Simulation summary

With HSE06, we obtain for tantalum replacing hafnium (Ta<sub>Hf</sub>) in ordered Hf<sub>0.5</sub>Zr<sub>0.5</sub>O<sub>2</sub> (#7) (polar orthorhombic phase, Hf and Zr in alternate (001) planes, charge 0, spin 1/2, about C1 symmetry, nucleus: Hf with 7 O at 2.03 to 2.27 Å, 3.77 Å from the atom with the most spin) (remark: hardly checked against measurements for such a metal; the isotropic part lacks core polarization) a Hf-177 isotropic HFCC of 2.13 MHz and an axial part (A∥ − A<sub>iso</sub>)/2 of the ¹⁷⁷Hf hyperfine tensor of 0.34 MHz.
With PBEsol on HSE06 geometries, we obtain for the lutetium–copper complex (Lu<sub>Hf</sub>–Cu<sub>i</sub>) in monoclinic hafnia (#14) (charge -1, spin 1/2, about C1 symmetry, nucleus: Hf with 7 O at 2.03 to 2.28 Å, 4.31 Å from the atom with the most spin) (remark: hardly checked against measurements for such a metal; this charge is never the stable one; the orbital term is left out, and may be large; the isotropic part lacks core polarization) a Hf-177 isotropic HFCC of 46.9 MHz and an axial part (A∥ − A<sub>iso</sub>)/2 of the ¹⁷⁷Hf hyperfine tensor of 1.36 MHz.
Calculations on the fluorine–hydrogen complex (F<sub>O</sub>–H<sub>i</sub>) in hafnon (hafnium orthosilicate) (charge +1, spin 1/2, about C1 symmetry, nucleus: Hf with 8 O at 2.11 to 2.27 Å, 4.11 Å from the atom with the most spin) with HSE06 (remark: this charge is never the stable one; the isotropic part lacks core polarization) yield a Hf-177 isotropic HFCC of 7.68 MHz and an axial part (A∥ − A<sub>iso</sub>)/2 of the ¹⁷⁷Hf hyperfine tensor of 0.84 MHz.